Simulation summary

(10-10) ZrMo<sub>2</sub>N<sub>3</sub> surface (#182), 13.0 Å thin film; PET-OMAD-S (machine-learned potential); surface energy σ 2.28 J/m²
ZnSb2O4 (P42/mbc), Sn substituting for Sb, 1 in 8; PBEsol; c lattice constant 6.089 angstrom; mean dopant–neighbour distance over the 3 closest atoms 2.050 angstrom; change in average atomic volume -0.748 %
CrB-type nickel monoboride, Cu at the Ni position, on 1 of 12 sublattice sites; PBE (remark: doubtful: it includes the strain energy of another functional's geometry); ΔE<sub>sub</sub> 1.32 eV
YCo2Ge2 (I4/mmm), neutral Y vacancy, 25-atom cell, from the pure elements; PBEsol; E<sub>f</sub> 4.22 eV
(110) SnSSe surface (#74), 10.6 Å thin film; PBEsol; ionization energy 5.82 eV
(001) ordered Hf<sub>0.5</sub>Zr<sub>0.5</sub>O<sub>2</sub> surface (#14), 10.7 Å thin film; PBEsol; avg. NN distance r<sub>NN</sub> 2.008 angstrom; z<sub>max</sub> − z<sub>min</sub> of the slab's atomic positions 9.570 angstrom; closest atom–atom distance 1.945 angstrom
TiTaAl4 (Amm2), neutral Al vacancy (site 2 of 4), 36-atom cell; rSCAN; DOS near E<sub>F</sub> (about ±0.4 eV) 0.410 states/eV per atom
ordered W<sub>0.5</sub>Mo<sub>0.5</sub>Ge<sub>0.5</sub>Si<sub>1.5</sub> (#99); PW91 (remark: doubtful: it includes the strain energy of another functional's geometry); formation energy -0.23 eV atom⁻¹
TiVCo2Si2 (P21/m), (010) surface, 3.6 Å film; WC; work function φ 4.46 eV
(11-20) KTiPBr surface (#160), 5.7 Å thin film; PBEsol (remark: doubtful: the cells may differ in a second way, such as a distortion that only some of them made, so their differences needn't come from the stated change); conduction band minimum below the vacuum level 3.09 eV
ordered AlAs<sub>0.5</sub>P<sub>0.5</sub> (#11); PET-OMAD-S (machine-learned potential); formation energy -0.23 eV atom⁻¹
(010) NbMoAs<sub>2</sub> surface (#11), 5.2 Å thin film; PBE; avg. NN distance r<sub>NN</sub> 2.492 angstrom; z<sub>max</sub> − z<sub>min</sub> of the slab's atomic positions 3.800 angstrom; closest atom–atom distance 2.363 angstrom
MgZnO2 (Amm2), neutral O vacancy (site 6 of 6), 24-atom cell, from the pure elements; MACE-MPA-0 (machine-learned potential); E<sub>f</sub> 6.58 eV
(10-10) Pb<sub>3</sub>S<sub>2</sub>Se surface (#164), 14.6 Å thin film; TPSS; ionization energy 4.70 eV
Ca2AsH (P4/mmm), neutral H vacancy, 32-atom cell, from the pure elements; SevenNet-0 (machine-learned potential); E<sub>f</sub> 0.80 eV
(001) Nb<sub>2</sub>Mo<sub>3</sub> surface (#12), 13.7 Å thin film; PBEsol; theoretical bandgap energy 0.00 eV
CrSiTe<sub>3</sub> (chromium silicon tritelluride), free-standing 2D crystal; PBEsol; conduction band minimum below the vacuum level 4.57 eV
AlBN<sub>2</sub> (#8); LDA (remark: doubtful); harmonic average of the effective mass of holes over crystal directions 0.943 m₀
ordered Mg<sub>0.5</sub>Zn<sub>0.5</sub>SnO<sub>3</sub> (#146); MACE-MPA-0 (machine-learned potential); second-order elastic constant C<sub>44</sub> 43.07 GPa; ν<sub>VRH</sub> 0.326; speed of sound (longitudinal, polycrystalline) 6.131 km/s; transverse elastic wave velocity in the polycrystal 3.113 km/s; elastic-constant Debye temperature T<sub>D</sub> 456.3 K
PbHg<sub>2</sub>SeTe<sub>2</sub> (#8); PBE0; theoretical bandgap energy 1.74 eV
ordered Ti<sub>0.5</sub>Zr<sub>0.5</sub>, (100) thin film, t<sub>film</sub> ≈ 8 Å, surface ∥ parent {11-20}_hex; rSCAN; work function φ 3.29 eV
ScInGa2N4 (P1); PET-MAD-S 1.6 (machine-learned potential); volume 13.1 Å³ per atom
ordered LiZnP<sub>0.5</sub>As<sub>0.5</sub> (#160); PET-OMat-S (machine-learned potential); formation energy -0.54 eV atom⁻¹
zinc-blende CdTe (F-43m); HSE06; theoretical maximum gap around the Fermi energy 1.616 eV; theoretical gap between the highest occupied and lowest unoccupied levels 1.616 eV; vs experimental value: band gap = 1.5 eV (bulk)
(100) δ-dinickel silicide surface, 7.5 Å thin film; r2SCAN; theoretical bandgap energy 0.00 eV; vs experimental value: bulk Ni2Si (Pnma): band gap = 0 eV (metallic, no gap)
ordered Ba<sub>0.5</sub>Sr<sub>0.5</sub>HfO<sub>3</sub> (#65), N at the O position (site 2 of 3), dopant: N, 16.7%; PBEsol; theoretical maximum gap around the Fermi energy 2.399 eV; theoretical gap between the highest occupied and lowest unoccupied levels 0.000 eV
Li<sub>2</sub>SiO<sub>3</sub> (dilithium metasilicate) (#36), (110) face, 13.7 Å thin film; r2SCAN; avg. NN distance r<sub>NN</sub> 1.696 angstrom; z<sub>max</sub> − z<sub>min</sub> of the slab's atomic positions 12.59 angstrom; closest atom–atom distance 1.559 angstrom
ordered AlAs<sub>0.25</sub>P<sub>0.75</sub> (#221); PET-OMat-S (machine-learned potential); volume 17.0 Å³ per atom
InGa<sub>2</sub>B<sub>3</sub>N<sub>3</sub>P<sub>3</sub> (#157); PBE (remark: doubtful: the gap is so narrow that the bands may be inverted); electron band mass 0.20 m₀
Si2N2O (Cmc21), (010) surface, 5.5 Å film; PBE; surface energy σ 1.97 J/m²
AlInO<sub>3</sub> (#161); PBE; theoretical E<sub>g</sub>^dir 2.279 eV
ordered Mg<sub>0.5</sub>Cd<sub>0.5</sub>Cl<sub>2</sub>, free-standing 2D crystal; HSE03; conduction band minimum below the vacuum level 3.09 eV